formula & space group & functional & shear modulus [GPa] & Young's modulus [GPa] \\
\hline
CaCo₃(P₂O₇)₂ & P2₁/c, #14 & r2SCAN+U & 51 & 132 \\
W₅CrP₂ & P4̄m2, #115 & DFT (r2SCAN) & 101 & 268 \\
SrRhPdHg & R3m & DFT (r2SCAN) & 32 & 86 \\
ScAlC & Cmcm & DFT (r2SCAN) & 99 & 234 \\